First-principles data

freestanding (001)-oriented rutile TiO₂ (P42/mnm) film 10 cation layers thick, 2×2 cell, with 2 × (O replaced by 2 Cl) on each face per 84 Å² cell by r2SCAN+rVV10 (remark: not checked against measurements) → E_surf (mean of both faces, relative to the crystal and free HCl and H2O at 0 K) 0.97 J/m2, energy of the exchange reaction between the bare film and HCl, evolving H₂O, per O replaced by 2 Cl (negative if exothermic) -1.830 eV, magnitude of the vacuum potential step across the slab 0.01 eV, ionization energy shift with respect to the bare film (referenced to the bulk band edge, average of both faces) 2.17 eV
Pt in Fm-3m, (553) surface, unreconstructed, vicinal to (111) by r2SCAN+rVV10 on rescaled PBEsol geometries (remark: not checked against measurements) → E_surf 2.14 J/m2; vs experimental value: Pt (Fm-3m): mean surface energy 2.28 J/m² (at the melting point)
slab model of the orthorhombic Pbcn HfO₂ (101) surface (free-standing, 8 cation layers), indexed on a 4.9 × 5.7 × 5.2 Å cell, with 2 H2O taken up on each face per 41 Å² cell by one-shot HSE06 on r2SCAN+rVV10 orbitals and geometries (remark: the same calculation in r2SCAN+rVV10 missed its lab check) → E_surf (mean of both faces, relative to the crystal and free H2O at 0 K) 0.34 J/m2
slab model of the orthorhombic Pbcn Hf₀.₅Zr₀.₅O₂ (101) surface (free-standing, 8 cation layers), indexed on a 4.9 × 5.7 × 5.2 Å cell, Hf and Zr in alternate planes, with 3 H2O taken up on each face per 41 Å² cell by one-shot HSE06 on r2SCAN+rVV10 orbitals and geometries (remark: the same calculation in r2SCAN+rVV10 missed its lab check) → E_surf (mean of both faces, relative to the crystal and free H2O at 0 K) -0.04 J/m2
freestanding (101)-oriented rutile GeO₂ (P42/mnm) film 6 cation layers thick, 2×1 cell, with 2 × (O replaced by NH) on each face per 46 Å² cell by one-shot HSE06 on r2SCAN+rVV10 orbitals and geometries (remark: not checked against measurements) → E_surf (mean of both faces, relative to the crystal and free NH3 and H2O at 0 K) 1.31 J/m2, E_rel (ref. bulk P42/mnm rutile + free NH₃ + free H₂O, T = 0 K) 316.3 meV per cation, reaction energy relative to the bare film per O replaced by NH, with NH₃ consumed and H₂O released (negative if favorable) -0.418 eV
a free-standing (211) film of 5 cation layers cut from antipolar orthorhombic (Pbca) ZrO2, indexed on a 10.1 × 5.3 × 5.1 Å cell, with 3 HF taken up on each face per 91 Å² cell by one-shot HSE06 on r2SCAN+rVV10 orbitals and geometries (remark: not checked against measurements) → E_surf (mean of both faces, relative to the crystal and free HF at 0 K) 0.21 J/m2, energy with respect to the bulk monoclinic (P21/c) phase and isolated HF at 0 K 113.6 meV per cation, E_rel of the parent crystal (reference: bulk monoclinic P21/c) 54.5 meV per cation, binding energy per adsorbed HF relative to the pristine film (negative for favorable binding) -1.779 eV
Ni in #225, (501) surface, unreconstructed, vicinal to (100) by DFT (PBEsol) (remark: not checked against measurements) → E_surf 2.79 J/m2; vs experimental value: Ni (Fm-3m): mean surface energy 1.86 J/m² (in ultra high vacuum or helium)